First-principles data

Task: estimate the r²SCAN result for SrAl7 [Fm-3m].
Answer: volume 19 Å³ per atom

Q: What does r²SCAN give for TiTaN [Pnma]?
A: The mean Bader charge (Ti) is 1.53 e, the mean Bader charge (Ta) is 0.32 e and the mean Bader charge (N) is -1.85 e.

Q: What does r²SCAN give for PtAu6Zn10 [P-31m]?
A: The electrons per atom (filled shells, Pt 5d) is 9.4, the band centre from the Fermi level (filled shells, Pt 5d) is -2.98 eV, the electrons per atom (filled shells, Au 5d) is 9.8, the band centre from the Fermi level (filled shells, Au 5d) is -5.15 eV, the electrons per atom (filled shells, Zn 3d) is 10 and the band centre from the Fermi level (filled shells, Zn 3d) is -7.64 eV.

Q: What does r2SCAN+rVV10 give for YZnPS [R-3m]?
A: The electron density of states mass is 1.3 m_e, the effective density of conduction states at 300 K is 3.8e+19 per cm³, the distance to the next conduction band is 0.61 eV, the hole mass is 0.69 m_e, the hole density of states mass is 1.8 m_e and the effective density of valence states at 300 K is 6.2e+19 per cm³.

Task: estimate the r²SCAN result for PdPtB [Pmn21].
Answer: interband ε2 (0.5 eV) 13, interband ε2 (0.75 eV) 14, interband ε2 (1 eV) 12, interband ε2 (1.25 eV) 9.4, interband ε2 (1.5 eV) 11 and interband ε2 (2 eV) 17

Task: estimate the r²SCAN result for Hf4TiN4 [I4/m].
Answer: mean Bader basin volume (Hf) 12.9 Å³, mean Bader basin volume (Ti) 12.6 Å³ and mean Bader basin volume (N) 12.0 Å³

Q: What does r2SCAN+U give for Li4CrGeO6 [C2]?
A: The effective density of valence states at 300 K is 8.5e+19 per cm³, the distance to the next valence band of its spin is 0.19 eV and the distance to the valence top of the other spin is 0.82 eV.

Task: estimate the r²SCAN result for Pd4B [I4_1/amd].
Answer: states at the Fermi level per eV per atom of its element (Pd 4d) 0.25 and states at the Fermi level per eV per atom of its element (B 2p) 0.14

Q: What does r2SCAN+U give for CaMn2O6 [C2/m]?
A: The field gradient Vzz (Ca) is -3.34 ×10²¹ V/m², the field gradient's asymmetry (Ca) is 0.05, the quadrupole coupling size (Ca) is 3.29 MHz, the highest NQR line (Ca) is 0.705 MHz, the field gradient Vzz (Mn) is -2.59 ×10²¹ V/m² and the field gradient's asymmetry (Mn) is 0.26.

Q: What does r²SCAN give for Sc2Co5ZnB2 [P4/mbm]?
A: The states at the Fermi level per eV per atom of its element (Sc 3d) is 0.29, the states at the Fermi level per eV per atom of its element (Co 3d) is 0.36, the states at the Fermi level per eV per atom of its element (Zn 3d) is 0.018 and the states at the Fermi level per eV per atom of its element (B 2p) is 0.087.

Task: estimate the r²SCAN result for Hf3InB [Pm-3m].
Answer: reflectance (450 nm) 55 %, reflectance (550 nm) 46 %, reflectance (633 nm) 47 % and reflectance (650 nm) 48 %

Task: estimate the r2SCAN+rVV10 result for CuC3H6S3I [P-1].
Answer: elastic constant (C24) 3.1 GPa, elastic constant (C25) 0.7 GPa, elastic constant (C26) 1.8 GPa, elastic constant (C34) -1.3 GPa, elastic constant (C35) -3.5 GPa and elastic constant (C36) 3.3 GPa